Simulation summary

compound & symmetry & case & measured & method & remark & result \\
\hline
SnIn$_{2}$Ag$_{2}$ & P4/mbm & - & - & r2SCAN meta-GGA & doubtful & near-Fermi-level density of states (DOS, window half-width ≈ 0.2 eV) 0.437 states/eV per atom \\
Ga$_{3}$Sr$_{3}$Si$_{2}$SbO$_{14}$ & P321 & point defect Pb$_{Ga}$, site fraction 1/6 & - & HSE06 hybrid DFT & - & substitution energy 4.55 eV \\
SnPd$_{5}$Si & P4/mmm & point defect Al$_{Si}$, site fraction 1/4 & - & DFT (PBEsol) & - & substitution energy 0.51 eV \\
Zn$_{2}$BaSb$_{2}$ & P$\bar{3}$m1 & (10$\bar{1}$1)-oriented surface, 10.5 Å thick & - & PET-OMAD-S (machine-learned potential) & - & surface energy per unit area 0.27 J/m^2 \\
LaIrRhSnP & P4/nmm & - & - & DFT (PBEsol) & - & near-Fermi-level density of states (DOS, window half-width ≈ 0.4 eV) 0.466 states/eV per atom \\
ZrSSe & P2/m & atomically thin sheet, layer count 2 & - & rVV10 & - & EA 5.47 eV \\
ordered In$_{0.6}$Ga$_{0.4}$Sb & Cm & point defect O$_{i}$[0], 30-atom simulation cell & - & r2SCANh & - & computed largest energy gap near the Fermi level 0.598 eV; computed E$_{LUMO}$ − E$_{HOMO}$ 0.598 eV \\
Np2Ni2In & P4/mbm & (100) surface, 3.5 Å film & - & LDA+SOC & not the ground state & vacuum work function 3.18 eV \\
PtRu$_{6}$ & R$\bar{3}$m & (11$\bar{2}$0)-oriented surface, 6.7 Å thick & - & optB88-vdW & - & vacuum work function 4.88 eV \\
CuNiMg$_{4}$ & P4/mcc & (101)-oriented surface, 4.0 Å thick & - & HSE06 hybrid DFT & doubtful & near-Fermi-level density of states (DOS, window half-width ≈ 0.2 eV) 0.415 states/eV per atom \\
Ni$_{2}$RhTa & P4/mmm & - & - & r2SCAN meta-GGA & - & a 3.694 Å; unit-cell parameter c 3.773 Å; calculated density 12.94 g/cm3; mean nearest-neighbour distance 2.612 Å; avg. distance from Ta to its 12 NNs 2.631 Å \\
CsCrSe2 & R-3m & (11-20) surface, 7.7 Å film & - & r2SCAN meta-GGA & - & EA 2.84 eV \\
FrKCl2 & R-3m & neutral Li interstitial, 28-atom cell & - & HISS & doubtful & cell spin magnetic moment 1 μB \\
RbCl$_{3}$ & P$\bar{1}$ & (100)-oriented surface, 16.5 Å thick & - & HSE06 hybrid DFT & - & ionization potential (IP) 7.71 eV \\
SnGePb$_{5}$Si & P222 & - & - & PET-OMAD-S (machine-learned potential) & doubtful: the cell and its end members may not have kept one structure & mixing energy relative to SnGeSi$_{6}$ and SnGePb$_{6}$ in the P$\bar{4}$2m structure 86.89 meV/atom \\
HCrO2 & Cc & neutral O vacancy (site 2 of 2), 32-atom cell & - & vdW-DF-C09 & - & cell spin magnetic moment 0.000 μB; maximum local spin moment 3.081 μB \\
NbYN$_{2}$O & Pmc2$_{1}$ & (010)-oriented surface, 12.3 Å thick & - & r2SCAN meta-GGA & - & EA 3.05 eV \\
α-PbO2-type germanium dioxide & Pbcn & - & GeO2 (quartz, P3121): refractive index 1.735 & HSE06+BSE & - & 589 nm refractive index with excitonic contributions included 2.059 \\
LuYCsBr$_{7}$ & Amm2 & - & - & r2SCAN meta-GGA & doubtful & directionally averaged hole effective mass (harmonic mean) 3.184 m_e \\
AgAu$_{3}$ & P$\bar{6}$m2 & (11$\bar{2}$0)-oriented surface, 5.7 Å thick & - & DFT (PBEsol) & - & near-Fermi-level density of states (DOS, window half-width ≈ 0.2 eV) 0.358 states/eV per atom \\
ScTi2Ru3 & P4/mmm & - & - & HSE06 hybrid DFT & - & computed VBM–CBM gap 0.00 eV \\
Co$_{5}$Fe$_{4}$ & I4/mmm & point defect Ru$_{Fe}$, site fraction 1/12 & - & r2SCAN meta-GGA & - & a 8.541 Å; unit-cell parameter c 2.838 Å; ⟨d⟩ from the doped site to its 8 NNs 2.495 Å; change in average atomic volume 1.119 % \\
Pb$_{2}$HgBr$_{4}$ & C2/m & (001)-oriented surface, 7.2 Å thick & - & SOGGA & - & computed VBM–CBM gap 1.65 eV \\
cubic tin dioxide & Pa$\bar{3}$ & point defect Mo$_{Sn}$, 12.5% Mo doping & SnO2 (P42/mnm): band gap 3.6 eV (n-type) & HSE06 hybrid DFT & - & computed largest energy gap near the Fermi level 1.307 eV; computed E$_{LUMO}$ − E$_{HOMO}$ 0.880 eV; cell spin magnetic moment 2 μB; maximum local spin moment 1.724 μB \\